{"compound": "Ba2CdO3 (barium cadmium oxide)", "space_group": "Immm, orthorhombic", "method": "mTASK", "mean electron effective mass [m_e]": 0.47}
{"compound": "Rb2AuI", "space_group": "R-3m", "method": "DFT-r2SCAN", "mean electron effective mass [m_e]": 0.52}